* ZrSeS (C2/m), (10-1) surface plane: r2SCAN+rVV10 surface energy 0.2 J/m²
* LaRhGe3 (I4mm), (100) surface plane: r2SCAN surface energy 1.0 J/m²
* LaMgSi (Pnma), (101) surface plane: r2SCAN surface energy 0.9 J/m²
* Ti2SnN (P6_3/mmc), (0001) surface plane: r2SCAN surface energy 1.7 J/m²
* Pd3SnH (Pm-3m), (221) surface plane: r2SCAN+rVV10 surface energy 1.2 J/m²
* BaPt (P-6m2), (20-21) surface plane: PBE (remark: may be polar) surface energy 0.3 J/m²
* AcCuSi (P-6m2), (10-11) surface plane: r2SCAN surface energy 1.0 J/m²
* alpha-Ta5Si3, (101) surface plane: r2SCAN+rVV10 surface energy 2.6 J/m²
* NaCl-type ScAs, (100) surface plane: PBE surface energy 0.7 J/m²
* Zr2TlN (P6_3/mmc), (20-23) surface plane: r2SCAN+rVV10 surface energy 1.8 J/m²
* tetragonal Mo2N, (211) surface plane: r2SCAN+rVV10 surface energy 2.8 J/m²
* BaLaCu4 (P6/mmm), (0001) surface plane, alternative slab cut: r2SCAN surface energy 0.8 J/m²
* ScTaN2 (P63/mmc), (10-11) surface: r2SCAN surface energy 2.8 J/m²
* ThCr2Si2-type YIr2Si2, (103) surface plane: r2SCAN surface energy 1.9 J/m²
* LaHSe (P6_3/mmc), (10-12) surface plane: r2SCAN+rVV10 surface energy 1.1 J/m²
* CsNiRu2As3 (Immm), (001) surface plane, different surface termination, without spin polarization: r2SCAN+rVV10 surface energy 0.5 J/m²
* Sr2Pd6Sb (C2/m), (201) surface plane: r2SCAN surface energy 1.0 J/m²
* PaIr (Cmcm), (111) surface plane: r2SCAN surface energy 1.5 J/m²
* Cs2LiPt3Ga4 (I4/mmm), (001) surface plane: PBE surface energy 0.0 J/m²
* cubic SrVO3 (Pm-3m), (100) surface: r2SCAN surface energy 1.3 J/m²
* ThSi2-type BaGe2 (I4_1/amd), (114) surface plane: PBE surface energy 0.5 J/m²
* Cs3C8 (P-6m2), (0001) surface plane, alternative slab cut: r2SCAN+rVV10 surface energy 0.1 J/m²
* Rb3B2C6 (R-3m), (0001) surface plane, alternative slab cut: r2SCAN+rVV10 surface energy 0.1 J/m²
* Ca2AgSi (C2/m), (100) surface plane: r2SCAN surface energy 0.5 J/m²
* RbZr4N5 (R-3m), (0001) surface plane, alternative slab cut: r2SCAN+rVV10 surface energy 1.4 J/m²
* BaRu2SiAs (I4mm), (001) surface, another cut: r2SCAN surface energy 0.9 J/m²
* HgInAs2 (I-42d), (101) surface plane: PBE surface energy 0.1 J/m²
* 2H-CdI2 (P-3m1), (0001) surface plane: r2SCAN+D4 surface energy 0.1 J/m²
* Hf2Se (P6_3/mmc), (0001) surface plane, alternative slab cut: r2SCAN surface energy 1.9 J/m²
* BaIr2SiP (I4mm), (001) surface plane, alternative slab cut: r2SCAN surface energy 0.9 J/m²
* Y3PbC (Pm-3m), (110) surface plane: r2SCAN+rVV10 surface energy 1.4 J/m²
* ThPa9 (P4/nmm), (001) surface: r2SCAN surface energy 1.1 J/m²